First-principles data

Task: estimate the HSE06 result for a N self-interstitial adjacent to the H interstitial in wurtzite AlN (charge +1, spin 1/2, about C1 symmetry, nucleus: N with 4 Al at 1.85 to 1.90 Å, 2.77 Å from the atom with the most spin).
Answer: ¹⁴N principal hyperfine coupling constant (smallest in magnitude) 2.48 MHz, intermediate-magnitude principal value of the ¹⁴N hyperfine tensor 2.50 MHz, principal ¹⁴N hyperfine coupling constant of largest magnitude 6.64 MHz and core polarisation term of the ¹⁴N isotropic HFCC -1.18 MHz

Task: estimate the HSE06 result for N on O's site in wurtzite ZnO (space group P63mc) (charge 0, spin 1/2, about Cs symmetry, nucleus: N with 4 Zn at 1.96 to 2.01 Å, part of the defect and with the most spin) (remark: its structure isn't quite that of the measured centre).
Answer: ¹⁴N principal hyperfine coupling constant (smallest in magnitude) -12.7 MHz, intermediate-magnitude principal value of the ¹⁴N hyperfine tensor -12.7 MHz, principal ¹⁴N hyperfine coupling constant of largest magnitude 83.4 MHz and core polarisation term of the ¹⁴N isotropic HFCC -33.0 MHz

Task: estimate the HSE06 result for an Al substitutional on Si in beta-Si3N4 (charge 0, spin 1/2, about Cs symmetry, nucleus: N with 3 Si at 1.74 to 1.76 Å, 2.82 Å from the atom with the most spin, mean of 2 alike).
Answer: ¹⁴N principal hyperfine coupling constant (smallest in magnitude) 1.05 MHz, intermediate-magnitude principal value of the ¹⁴N hyperfine tensor 1.06 MHz, principal ¹⁴N hyperfine coupling constant of largest magnitude 19.7 MHz and core polarisation term of the ¹⁴N isotropic HFCC -6.08 MHz

Task: estimate the HSE06 result for Ge on N's site in wurtzite GaN (space group P63mc) (charge +2, spin 3/2, about C3v symmetry, nucleus: N with 4 Ga at 1.90 to 1.96 Å, 3.32 Å from the atom with the most spin, mean of 3 alike).
Answer: ¹⁴N principal hyperfine coupling constant (smallest in magnitude) 1.66 MHz, intermediate-magnitude principal value of the ¹⁴N hyperfine tensor 1.67 MHz, principal ¹⁴N hyperfine coupling constant of largest magnitude 5.92 MHz and core polarisation term of the ¹⁴N isotropic HFCC -1.31 MHz

Task: estimate the HSE06 result for a P substitutional on C adjacent to a N substitutional on C in 4H-SiC (4H polytype, charge +1, spin 1/2, on the hexagonal site of C and the hexagonal site of C, about C1 symmetry, nucleus: N with 4 Si at 1.88 to 1.90 Å, part of the defect, 1.88 Å from the atom with the most spin) (remark: sensitive to the k-mesh).
Answer: ¹⁴N principal hyperfine coupling constant (smallest in magnitude) 51.9 MHz, intermediate-magnitude principal value of the ¹⁴N hyperfine tensor 52.1 MHz, principal ¹⁴N hyperfine coupling constant of largest magnitude 56.2 MHz and core polarisation term of the ¹⁴N isotropic HFCC -0.23 MHz

Q: What does HSE06 give for P on Si's site next to interstitial H in Si2N2O (space group Cmc21) (charge +1, spin 1/2, about C1 symmetry, nucleus: N with 3 Si at 1.72 to 1.73 Å, 2.52 Å from the atom with the most spin) (remark: this charge is never the stable one)?
A: The ¹⁴N principal hyperfine coupling constant (smallest in magnitude) is 3.92 MHz, the intermediate-magnitude principal value of the ¹⁴N hyperfine tensor is 3.93 MHz, the principal ¹⁴N hyperfine coupling constant of largest magnitude is 10.0 MHz and the core polarisation term of the ¹⁴N isotropic HFCC is -1.74 MHz.